Calculated properties

| Compound | Case | Theory | Remark | ΔG⦵ at 25 °C [kJ/mol] |
|---|---|---|---|---|
| aqueous conversion of [Cu(C6H5N3)2(H2O)]⁺ (T-shaped, singlet, ligand bound by 2 ring N, protonated at ring N ×2) to [Cu(C6H5N3)2]⁺ (linear, singlet, ligand bound by 2 ring N, protonated at ring N ×2) | balanced by liquid water; ligand, in any protonation state: benzotriazole | r2SCAN-D4/SMD//B3LYP-D4 with no outer waters | not checked against measurements | -1.1 |
| the aqueous conversion of [Zr(C3H3O4)(OH)(H2O)4]²⁺ (pentagonal bipyramidal, singlet, ligand bound by 2 carboxyl O, protonated at carboxyl O) to [Zr(C3H3O4)(OH)(H2O)5]²⁺ (dodecahedral, singlet, ligand bound by 2 carboxyl O, protonated at carboxyl O) | balanced by liquid water; ligand, in any protonation state: malonate | LC-ωPBE-D3(BJ)/SMD//B3LYP-D4 with no outer waters | not checked against measurements | 10.9 |
| aqueous conversion of [Sn(C3H2O4)(OH)3(H2O)]⁻ (distorted octahedral, singlet, ligand bound by 2 carboxyl O) to [Sn(C3H2O4)(OH)3(H2O)2]⁻ (octahedral, singlet, ligand bound by 1 carboxyl O) | balanced by liquid water; ligand, in any protonation state: malonate | r2SCAN-D4/SMD//B3LYP-D4 with no outer waters | not checked against measurements | 23.5 |
| the aqueous conversion of [Te(C2H3O2)(OH)3(H2O)] (distorted square pyramidal, singlet, ligand bound by 1 carboxyl O) to [Te(C2H3O2)(OH)3] (seesaw, singlet, ligand bound by 1 carboxyl O) | balanced by liquid water; ligand, in any protonation state: acetate | ωB97M-V/SMD//B3LYP-D4 with no outer waters | not checked against measurements | -6.2 |
| the aqueous conversion of [Fe(C7H5O2)(H2O)5]²⁺ (octahedral, sextet, ligand bound by 1 carboxyl O) to [Fe(C7H6O2)(OH)(H2O)4]²⁺ (octahedral, sextet, ligand bound by 1 carboxyl O, protonated at carboxyl O) | balanced by liquid water; ligand, in any protonation state: benzoate | PBE0-D3(BJ)/SMD//B3LYP-D4 with no outer waters | not checked against measurements | 2.1 |
| aqueous conversion of [VCl2(OH)2(H2O)2]⁻ (octahedral, triplet) to [VCl2(OH)2]⁻ (tetrahedral, triplet) | balanced with H2O(l) | PBE0-D3(BJ)/SMD//B3LYP-D4 with no outer waters | not checked against measurements | 1.2 |
| the aqueous conversion of [Bi(CH3N5)(OH)2(H2O)3]⁺ (distorted octahedral, singlet, ligand bound by 1 ring N, protonated at ring N) to [Bi(CH3N5)(OH)2(H2O)]⁺ (seesaw, singlet, ligand bound by 1 ring N, protonated at ring N) | balanced by liquid water; ligand, in any protonation state: 5-aminotetrazolate | PBE0-D3(BJ)/SMD//B3LYP-D4 with no outer waters | not checked against measurements | -17.0 |
| the aqueous conversion of [Mn(C2H7O7P2)(H2O)4]⁺ (octahedral, sextet, ligand bound by 2 phosphoryl O, protonated at alcohol O and phosphoryl O ×3) to [Mn(C2H7O7P2)(H2O)5]⁺ (octahedral, sextet, ligand bound by 1 phosphoryl O, protonated at alcohol O and phosphoryl O ×3) | balanced by liquid water; ligand, in any protonation state: 1-hydroxyethane-1,1-diphosphonate | ωB97M-V/SMD//B3LYP-D4 with 12 explicit outer waters and a learned potential's vibrations | not checked against measurements; unsure by about 10 kJ/mol; a species often fell apart among outer waters | 2.0 |
| aqueous conversion of [Pd(CH2N5)(CH3N5)(OH)(H2O)] (square planar, singlet, ligand bound by 2 ring N, protonated at ring N) to [Pd(CH2N5)2(H2O)2] (square planar, singlet, ligand bound by 2 ring N) | balanced by liquid water; ligand, in any protonation state: 5-aminotetrazolate | ωB97M-V/SMD//B3LYP-D4 with no outer waters | not checked against measurements | 2.6 |
| aqueous conversion of [Sb(C6H4O7)(H2O)2]⁻ (roughly square pyramidal, singlet, ligand bound by 1 alcohol O and 2 carboxyl O) to [Sb(C6H5O7)(OH)]⁻ (seesaw, singlet, ligand bound by 1 alcohol O and 2 carboxyl O, protonated at carboxyl O) | balanced by liquid water; ligand, in any protonation state: citrate | PBE0-D3(BJ)/SMD//B3LYP-D4 with no outer waters | not checked against measurements | -9.9 |
| aqueous conversion of [Fe(C10H12N2O8)]²⁻ (distorted octahedral, quintet, ligand bound by 2 amine N and 4 carboxyl O) to [Fe(C10H12N2O8)(H2O)]²⁻ (octahedral, quintet, ligand bound by 2 amine N and 3 carboxyl O) | balanced by liquid water; ligand, in any protonation state: ethylenediaminetetraacetate | PBE0-D3(BJ)/SMD//B3LYP-D4 with no outer waters | not checked against measurements | 18.3 |
| aqueous conversion of [ZnI2(H2O)2] (tetrahedral, singlet) to [ZnI2(H2O)4] (octahedral, singlet) | balanced with H2O(l) | PBE0-D3(BJ)/SMD//B3LYP-D4 with no outer waters | not checked against measurements | 39.1 |
| aqueous conversion of [Mg(C6H5O2)(H2O)4]⁺ (octahedral, singlet, ligand bound by 1 phenolic O and 1 phenolic OH, protonated at coordinated phenolic O) to [Mg(C6H5O2)(H2O)5]⁺ (octahedral, singlet, ligand bound by 1 phenolic O, protonated at phenolic O) | balanced by liquid water; ligand, in any protonation state: catecholate | LC-ωPBE-D3(BJ)/SMD//B3LYP-D4 with no outer waters | not checked against measurements | 12.1 |
| aqueous conversion of [HgBr(H2O)4]⁺ (distorted square pyramidal, singlet) to [HgBr(H2O)2]⁺ (T-shaped, singlet) | balanced with H2O(l) | LC-ωPBE-D3(BJ)/SMD//B3LYP-D4 with no outer waters | not checked against measurements | -2.5 |
| aqueous conversion of [Sr(C2O4)(OH)(H2O)5]⁻ (dodecahedral, singlet, ligand bound by 2 carboxyl O) to [Sr(C2O4)(OH)(H2O)6]⁻ (dodecahedral, singlet, ligand bound by 1 carboxyl O) | balanced by liquid water; ligand, in any protonation state: oxalate | ωB97M-V/SMD//B3LYP-D4 with 12 explicit outer waters and a learned potential's vibrations | not checked against measurements; unsure by about 10 kJ/mol | 2.0 |
| aqueous conversion of [Sc(C3H2O4)2(H2O)2]⁻ (octahedral, singlet, ligand bound by 4 carboxyl O) to [Sc(C3H2O4)2(H2O)3]⁻ (pentagonal bipyramidal, singlet, ligand bound by 4 carboxyl O) | balanced by liquid water; ligand, in any protonation state: malonate | LC-ωPBE-D3(BJ)/SMD//B3LYP-D4 with no outer waters | not checked against measurements | 35.3 |